NH3 adsorbed on the W(110)(2×1)-O surface with O in threefold hollows at 1/2 ML, 0.88 intact molecules per nm² | rev-vdW-DF2 | shortest bond from adsorbate N to surface W: 2.30 Å